At the r2SCAN level, B2PN [Amm2] (remark: doubtful: it includes the strain energy of another functional's geometry) shows a formation energy of -0.3 eV per atom.
According to MACE-MPA-0 (machine-learned potential), AuCu3-type GdSn3 (remark: not the ground state) has a lowest optical phonon at the zone centre (negative if imaginary) of 62.35 cm⁻¹.
According to PBEsol, monoclinic Tl6Fe2O5 [Cm, monoclinic] (in the unit cell of K6Fe2O5) has a largest spin moment on one atom of 2.845 μB.
At the PBEsol level, triclinic Y2TaNbO8 [P-1, triclinic] shows a hole mass (harmonic mean over directions) of 1.764 m_e.